Calculated properties

PBEsol ΔSCF on r2SCAN+rVV10 geometries gives a C atom (in C9H23HfN2O; bonded to H, O and 2 C) of the adsorbed product of the step O-Hf(NEtMe)3* + iPrOH → O-Hf(NEtMe)2(OiPr)* + HNEtMe (earlier: Hf(NEtMe)4 binds at O-H and loses NEtMe as HNEtMe) on α-cristobalite SiO₂ (101) with silanol number α_OH = 4.9 nm⁻² (single silanols) (coverage = 0.61/nm2) (remark: its lab check passed, but had no case like this; the product may have lower forms) a core-level C 1s binding energy (from the vacuum level of the adsorbate-free surface, calibrated to one measured line) of 291.75 eV.

HSE06 on r2SCAN geometries gives an In atom (with a share of the trapped electrons; neighbours O at 2.06, 2.22, 2.23, 2.29 and 2.53 Å; nearest metal In at 2.82 Å; 2.01 Å from the defect) at an O vacancy (charge 0; the missing O was bonded to 3 In and 1 Ga; nearest metals In at 1.9 Å, In at 2.0 Å, In at 2.5 Å, Ga at 2.5 Å and Ga at 2.9 Å) in amorphous InGaZnO₄ (remark: such values missed their lab check, which had only other elements; a learned potential made the glass) a quadrupole coupling C_Q of ¹¹⁵In of 170 MHz and a field-gradient asymmetry η of 0.84.